| Compound | Space group | Theory | Result | lab value |
|---|---|---|---|---|
| Co2P2O7 (cobalt pyrophosphate) | P21/c, monoclinic | r2SCAN+U | density 4.09 g/cm³; energy above competing phases -15 meV/atom | - |
| Pd5AgSn3 | P63/mcm, hexagonal | r2SCAN | density 10.72 g/cm³; energy above competing phases 23 meV/atom; cohesive energy 4.10 eV/atom; states at Fermi level 0.28 per eV per atom | - |
| Na4TaN3 | Ibca, orthorhombic | r2SCAN | density 4.46 g/cm³; energy above competing phases -42 meV/atom; cohesive energy 3.96 eV/atom | - |
| LiRh | P-6m2, hexagonal | r2SCAN+rVV10 | density 7.02 g/cm³; energy above competing phases -2 meV/atom; cohesive energy 3.85 eV/atom; states at Fermi level 0.53 per eV per atom | - |
| Ba4Te3 | I-43d, cubic | r2SCAN | density 5.47 g/cm³; energy above competing phases 112 meV/atom; cohesive energy 3.84 eV/atom; states at Fermi level 0.66 per eV per atom | - |
| Zr4C3 | C2/m | r2SCAN | density 6.38 g/cm³; energy above competing phases 116 meV/atom; cohesive energy 7.32 eV/atom; states at Fermi level 0.32 per eV per atom | - |
| LiCr2B6 | P6/mmm, hexagonal | r2SCAN | density 4.13 g/cm³; energy above competing phases -26 meV/atom; cohesive energy 5.44 eV/atom; states at Fermi level 0.15 per eV per atom | - |
| LiCa2NiN2 | Pmmm, orthorhombic | r2SCAN | density 3.18 g/cm³; energy above competing phases -11 meV/atom; cohesive energy 4.11 eV/atom | - |
| Nb6GaC4 | Cmcm, orthorhombic | r2SCAN | density 7.85 g/cm³; energy above competing phases 19 meV/atom; cohesive energy 7.18 eV/atom; states at Fermi level 0.35 per eV per atom | - |
| SrRhBi | Pnma, orthorhombic | r2SCAN | density 8.78 g/cm³; energy above competing phases 72 meV/atom; cohesive energy 3.78 eV/atom; states at Fermi level 0.59 per eV per atom | - |
| PbCrO(BO3) | Pnma, orthorhombic | r2SCAN+rVV10 | density 6.64 g/cm³; energy above competing phases -20 meV/atom; cohesive energy 5.76 eV/atom | - |
| B2 MgHg | - | r2SCAN+rVV10 | density 9.25 g/cm³; cohesive energy 1.52 eV/atom; states at Fermi level 0.306 per eV per atom | - |
| garnet-type Li3Nd3Te2O12 | - | PBEsol | density 6.04 g/cm³; energy above competing phases -42 meV/atom | - |
| Ag8Bi7VF32 | I4/mmm, tetragonal | r2SCAN0 | density 7.07 g/cm³; energy above competing phases 32 meV/atom | - |
| Zr3N | Cmcm, orthorhombic | r2SCAN | density 6.36 g/cm³; energy above competing phases 125 meV/atom; cohesive energy 6.38 eV/atom; states at Fermi level 0.87 per eV per atom | - |
| Co3Ni8 | C2/m | r2SCAN | density 9.23 g/cm³; energy above competing phases 10 meV/atom; cohesive energy 4.68 eV/atom; states at Fermi level 0.84 per eV per atom | - |
| C2N2Se | Cmce, orthorhombic | r2SCAN+rVV10 | density 2.16 g/cm³; energy above competing phases 731 meV/atom; cohesive energy 4.83 eV/atom | - |
| Nb36CuGa17C18 | P-6m2, hexagonal | r2SCAN | density 7.68 g/cm³; energy above competing phases 9 meV/atom; cohesive energy 6.43 eV/atom; states at Fermi level 0.45 per eV per atom | - |
| PbTi2O5 | Pmmn | r2SCAN+rVV10 | density 6.20 g/cm³; cohesive energy 6.24 eV/atom | - |
| BaAuSn3 | I4mm, tetragonal | LDA | density 8.51 g/cm³; energy above competing phases -28 meV/atom; states at Fermi level 0.24 per eV per atom | - |
| SrGa12O19 (strontium hexagallate) | P63/mmc, hexagonal | r2SCAN | density 6.15 g/cm³; energy above competing phases -3 meV/atom; cohesive energy 4.98 eV/atom | - |
| KGdS2 | R-3m, rhombohedral | r2SCAN | density 4.08 g/cm³; energy above competing phases -201 meV/atom; cohesive energy 4.84 eV/atom | - |
| Ca16FeSi7O32 | P1 | r2SCAN0 | density 3.41 g/cm³; energy above competing phases 35 meV/atom | - |
| BiSc6S4 | Cmcm | r2SCAN+rVV10 | density 4.70 g/cm³; energy above competing phases 18 meV/atom; cohesive energy 5.39 eV/atom; states at Fermi level 0.52 per eV per atom | - |
| AgGaSeS | Cc, monoclinic | r2SCAN+rVV10 | density 5.27 g/cm³; energy above competing phases 3 meV/atom; cohesive energy 3.56 eV/atom | - |
| Cu3Cl4 | I-42m, tetragonal | r2SCAN | density 3.74 g/cm³; energy above competing phases -39 meV/atom; cohesive energy 3.10 eV/atom; states at Fermi level 0.82 per eV per atom | - |
| Na3HfNbSi3O12 | Cc | r2SCAN+rVV10 | density 3.97 g/cm³; energy above competing phases 34 meV/atom; cohesive energy 6.24 eV/atom | - |
| CaCTeO5 | Pbca, orthorhombic | r2SCAN+rVV10 | density 4.30 g/cm³; energy above competing phases -15 meV/atom; cohesive energy 5.32 eV/atom | density 4.171 g/cm³ (mroseite, X-ray density) |
| Yb(NO3)3 | P21/c, monoclinic | r2SCAN | density 3.67 g/cm³; energy above competing phases -124 meV/atom; cohesive energy 4.15 eV/atom | - |
| Y2Be2SiO7 | P-421m, tetragonal | LDA | density 4.59 g/cm³; energy above competing phases -22 meV/atom | density 4280 kg/m³ |
| In8SbAs7 | F-43m | r2SCAN+rVV10 | density 5.62 g/cm³; energy above competing phases 12 meV/atom; cohesive energy 3.17 eV/atom | - |
| SrCu2Zn3 | P6/mmm, hexagonal | r2SCAN | density 6.62 g/cm³; energy above competing phases 28 meV/atom; cohesive energy 2.51 eV/atom; states at Fermi level 0.53 per eV per atom | - |